## hydroxylated monoclinic HfO2(-111), with 2.3 terminal OH and 2.3 bridging OH per nm², after replacing 4.6 OH per nm² by Br, reaction OH(surface) + HBr(g) → Br(surface) + H2O(g), 1.31 nm² cell
r²SCAN+rVV10 results
remark: not checked against measurements
mean reaction energy (from zero up to this coverage): -0.31 eV
mean reaction energy (from 3.1 per nm² up to this coverage): 0.03 eV

## F-exchanged Si(111):H (one H per top Si atom) with 5.2 H per nm² converted to F, reaction H(surface) + HF(g) → F(surface) + H2(g), 1.15 nm² cell
HSE06//r²SCAN+rVV10 results
remark: r2SCAN+rVV10 missed its lab check on metals
mean reaction energy (from zero up to this coverage): -0.79 eV
mean reaction energy (from 2.6 per nm² up to this coverage): -0.77 eV

## rearranged form of bare β-Si3N4(0001), after replacing 2 N by 3 O at 2.7 places per nm², reaction 2 N(surface) + 3 H2O(g) → 3 O(surface) + 2 NH3(g), 1.50 nm² cell
rev-vdW-DF2//r²SCAN+rVV10 results
remark: not checked against measurements; a rebuilt layer, which a real surface needn't reach; its edge-sharing tetrahedra may be unusually reactive
mean reaction energy (from zero up to this coverage): -5.13 eV
mean reaction energy (from 2.0 per nm² up to this coverage): -4.80 eV